[transition-state theory on rev-vdW-DF2 on r²SCAN+rVV10 geometries] one Br atom on free-standing graphene with a four-atom hole (one C and its three neighbours) whose 6 rim atoms each carry one H (remark: not checked against measurements; the atom probably desorbs more easily than it passes; rough, by a factor of ten or more; no tunnelling): decadic logarithm of the rate coefficient in s⁻¹ for surmounting the through-sheet barrier from the landing site at 25 °C = -22.9, decadic logarithm of the rate coefficient in s⁻¹ for surmounting the through-sheet barrier from the landing site at 400 °C = -3.9